Calculated properties

When the (010) face of monoclinic Pt₂NiCuAl₆ (space group Cm) (8.3 Å film) is calculated with r2SCAN+rVV10 (remark: doubtful), the density of electronic states g(E) within roughly 0.2 eV on either side of the Fermi level is 0.360 states/eV per atom.

We ran DFT-LDA on a slab cut parallel to the (111) plane of titanium trialuminide (about 11 Å thick, with Pt for the outermost Al) and found that its calculated band-gap energy is 0.00 eV.

We ran GGA-PBEsol on tetragonal SrCaTi₂O₆ (space group I4̄2m) (remark: doubtful: the cell and its end members may not have kept one structure) and found that its formation energy referenced to the I4/mcm phases of CaTiO₃ and SrTiO₃ is 6.340 meV per atom.

When a neutral aluminum-on-titanium antisite defect (site 5 of 5) in trigonal titanium aluminide (space group P3m1) (40-atom cell, Al-rich) is calculated with GGA-PBEsol, the E_form is -0.01 eV.